With DFT (r2SCAN), we obtain for off-center N on the Al site in Ru₂Al₃ (I4/mmm) (Wyckoff position 4e (Al)) (remark: not checked against measurements) a relative formation energy of N (most stable site = 0) under extreme Ru-rich conditions, at which a native defect forms at no energy cost of 0.95 eV, a relative formation energy of N (most stable site = 0) under extreme Al-rich conditions, at which a native defect forms at no energy cost of 2.37 eV and a ΔE_f relative to the most stable N site (midpoint chemical potentials) of 1.66 eV. Calculations on the 90° Shockley partial dislocation in zinc telluride (F-43m) (Burgers vector 1/6⟨112⟩, line along ⟨110⟩, glide plane (111), core structure: glide set, unreconstructed, dipole array with cores 20 Å apart) with HSE06 on r2SCAN geometries (remark: not checked against measurements) yield a total energy per unit length of dislocation line, E_core + E_el + E_SF, Te/Zn core average of 0.443 eV/Å. Calculations on the zinc-blende phase of AlN in which hafnium substitutes for 4.17% of the cations and carbon for 4.17% of the anions (zero stress, one Al₄₆Hf₂C₂N₄₆ special quasirandom structure (SQS)) with DFT (PBEsol) (remark: the same calculation in HSE06 missed its lab check) yield a theoretical band gap (counting any defect levels) of 2.50 eV. Calculations on the electron-impact fragmentation of CI₄ gas into the cation CI₃⁺ and the atomic anion I⁻ with r2SCAN-D4//ωB97X-D3(BJ) (remark: not checked against measurements) yield a reaction threshold energy from thermochemistry at 0 K of 5.76 eV. With hybrid DFT (HSE06), we obtain for interstitial H in amorphous In-Ga-O with an In/Ga atomic ratio of 2/1 (remark: a learned potential made the glass; not checked against measurements; only 12 of 32 sites gave a value; in r2SCAN it would probably ionise first at some sites; a larger cell would probably lower r2SCAN's barrier at most sites) a standard deviation over sites of the lowest single-hop barrier, charge -1, from H on metal to a hydroxyl of 0.54 eV. With transition-state theory on optB88-vdW//r2SCAN+rVV10, we obtain for the reaction MoCl5 → MoCl4* + Cl* at a full inhibitor layer of butylphosphonic acid (bound by BuPO3H2 → PC4H10O3* + ½ H2; 5.7 per nm²), less one molecule per cell, on bare Ru(0001) (1.57 nm² cell, gas at 10 Pa) (remark: not checked against measurements; each molecule is taken to wait as the bound ion; from a constrained structure, not a true saddle; includes a rearrangement of the surface; its electronic state is in doubt; other bonds change too; the adsorbed precursor is ionized, so this holds only at about one per cell; the inhibitors move aside, over an unknown barrier; the reference layer relaxed to a lower form; the top may be a constrained point on the way into the layer; with estimated vibrations) a lg(r_net / s⁻¹) per site, competing pathways excluded, T = 250 °C of -11.4, a lg(r_net / s⁻¹) per site, competing pathways excluded, T = 400 °C of -6.2 and a lg(r_net / s⁻¹) per site, competing pathways excluded, T = 550 °C of -4.5. With transition-state theory on optB88-vdW//r2SCAN+rVV10 (no better than guessing on published processes), we obtain for the initial uptake of tricarbonyl(trimethylenemethane)ruthenium after the inhibitor ethanol (100 Pa; a full layer wherever it stays) on bare Co(0001) versus amorphous SiO2 with 4.1 OH per nm² (precursor at 10 Pa) (remark: r2SCAN+rVV10 missed its lab check on sticking probabilities; first steps on ideal surfaces, not a film's selectivity; one patch of a glass that a learned potential made; the reference surface relaxed to a lower form; the slab has a lower form; this approach missed its lab check on selectivity; uptake on Co(0001) is rough) a log10 of the relative uptake rate on Co(0001) versus SiO₂ at 150 °C of -14.0. With ωB97M-V//ωB97X-D3(BJ), we obtain for gaseous IrF⁺ (cation of: iridium monofluoride) a spin multiplicity of the lowest electronic state of 4. Calculations on the CF₃C(O)CCO adsorbate on Ir(211) with rev-vdW-DF2 yield a Bader charge on the adsorbate (net) of -0.76 e, a ΔΦ_ads at an area of 1.09 nm² per adsorbate of 0.19 eV and a highest unscaled harmonic adsorbate frequency ω_max of 1476 1/cm. Calculations on the bcc Mo(110) / bcc W(110) junction (listed from the bottom up, strained by up to 0.3%, each crystal's close-packed rows turned from the last one's by 32°) with RPBE (remark: the same calculation in r2SCAN missed its lab check; an idealized interface) yield a W_ad of the Mo/W interface with Mo below of 4.64 J/m². With rev-vdW-DF2//r2SCAN+rVV10, we obtain for the reaction Al(NMe2)2* + F* → AlF(NMe2)2(g) at the added Al atom (originally bonded to 5 F) on alpha-AlF₃ (01-12) slab with one surplus AlF₃ formula unit on the surface (surface area of 1.92 nm² per cell) (remark: not checked against measurements) an E_des(etch product) of 3.64 eV. With r2SCAN+rVV10, we obtain for VO(OiPr)3 adsorbed on α-cristobalite SiO2(101) with 4.9 single silanols per nm² (coverage 0.61 per nm², intact) (remark: this method missed its lab check) an E_slab+ads − E_slab − E_ads,free of -1.36 eV. Calculations on MoO₂Cl₂ adsorbed on GaN(0001) with OH on 3/4 of the top Ga atoms and H₂O on the remaining 1/4 (intact molecule, surface coverage 0.95 nm^-2) with RPBE-D3//r2SCAN+rVV10 (remark: not checked against measurements; the slab has an unscreened polarization field; the surface is metastable, as it has a lower form; a bond of the surface opens) yield an E_slab+ads − E_slab − E_ads,free of -0.62 eV. With r2SCAN+rVV10, we obtain for wurtzite Al₀.₆₇Sc₀.₃₃N with oxygen substituted on 12.5% of anion sites and a compensating cation-vacancy concentration of 4.17% of cation sites (zero stress, one Al₃₀Sc₁₆N₄₂O₆ special quasirandom structure (SQS)) a static k value perpendicular to the c-axis at fixed strain of 9.06 and an ε_33^S (static) of 12.97. Calculations on gaseous Si(nPr)Cl3⁺ (doublet, cation of: trichloro(propyl)silane) with ωB97X-D3(BJ) yield a Si–C distance (center to ligand) of 2.120 angstrom, a Si–Cl distance (center to ligand) of 1.983 angstrom, a smallest angle between Si–C and Si–Cl bonds at the same Si atom of 101 degrees, a widest angle at silicon between Si–C and Si–Cl bonds of 104 degrees and an angle subtended at Si by two Cl atoms of 115 degrees. With DFT (PBEsol), we obtain for an F interstitial located at the Sigma 5 (210)[001] symmetric tilt boundary in fluorite NiSi₂ (1 solute atom per 1.30 nm²) (remark: not checked against measurements) a most negative segregation energy from an interstitial site in bulk NiSi₂ (negative if segregation is favoured) of -1.69 eV. With r2SCAN-D4//ωB97X-D3(BJ), we obtain for the gas-phase dissociative ionization e⁻ + SiClBr2 → SiBr2⁺ + Cl + 2 e⁻ (remark: not checked against measurements) a reaction threshold energy from thermochemistry at 0 K of 12.13 eV. With HSE06 on r2SCAN geometries, we obtain for a Zn atom (bonded to 4 O at 1.94 to 2.03 Å) in amorphous In-Ga-Zn-O (In:Ga:Zn = 1:3:6) (defect-free quenched configuration #3) (remark: such values missed their lab check; a learned potential made the glass) a zinc-67 quadrupolar coupling C_Q of 14.6 MHz. With DFT (r2SCAN), we obtain for a vacancy of Ga next to a vacancy of O in InGaZnO4 (P2/m) (with its cations ordered, on the O site with 2 Ga + 2 Zn neighbours at a mean 1.99 Å, net spin 2 μB at charge +1 and 1 μB at charge 0) (remark: one charge is never the lowest (negative U); such energies were too low in their lab check) a vertical photoluminescence energy for electron capture at charge +1 of 1.26 eV and a vertical excitation energy from the VBM to the defect level, initial charge state +1 of 0.53 eV. With HSE06 ΔSCF, we obtain for a Hf atom (bonded to 6 O at 2.11 to 2.34 Å; 2.0 Å from the defect's centre; 4.0 Å into the orthorhombic Hf0.5Zr0.5O2 from the interface) at an O vacancy (charge 0; 3.0 Å into the orthorhombic Hf0.5Zr0.5O2 from the interface) in a stack of amorphous SiO₂ with an orthorhombic Hf₀.₅Zr₀.₅O₂(100) overlayer (remark: atoms' shifts narrowly missed their lab check; one small model of the interface; the alloy is an ordered stand-in; the frozen core made Hf's shifts 21% too large in test molecules) a Hf 4f chemical shift relative to the same atom in the absence of the defect of -0.57 eV. Calculations on Sn-substituted InAs (F-43m, 3.7% Sn occupancy on the In site, 6.6×10²⁰ cm⁻³) (non-SOC calculation, ordered array of charge-neutral dopants, undoped r2SCAN+rVV10 cell parameters) with DFT (r2SCAN) (remark: not checked against measurements) yield a scattering potential of the dopant for conduction electrons (product of cell volume and r.m.s. matrix element, wave vector change 0.60 Å⁻¹, 1.21 eV from the band edge) of 160 eV Å³. With hybrid DFT (HSE06), we obtain for a Si dangling bond (backed by one Ge, one O and one Si) with Sb in place of the Si near the interface of HfO2/SiO2 on Si0.75Ge0.25(001) strained to Si (0.6 Å into the Si₀.₇₅Ge₀.₂₅ from interface 1, its upper (001) face against SiO₂) (remark: one site in one model) a net spin magnetic moment in charge state -2 of 0.00 μ_B, a shortest interatomic distance from the Sb atom to a bonded neighbour, Si, charge state -2 of 2.519 angstrom and an IAO charge of the Sb atom, charge state -2 of -0.17 e. Calculations on gaseous SiF(OH) (name: fluoro(hydroxo)silicon) with PBE0-D3(BJ)//ωB97X-D3(BJ) (remark: not checked against measurements) yield an IP_vert of 10.37 eV and an IP_ad of 9.74 eV. Calculations on oxygen vacancy in 3:2:1 amorphous In-Ga-Zn oxide (In:Ga:Zn cation ratio) (N = 174 atoms, sample 5) with HSE06 + transition-state theory with r2SCAN prefactors (remark: a learned potential made the glass; not checked against measurements) yield an E_a from an Arrhenius fit of the defect diffusivity over 100–400 °C, charge state +2 of 1.32 eV and a common logarithm of the pre-exponential diffusion constant D₀ in cm² s⁻¹, charge state +2, 100 to 400 °C of -1.1.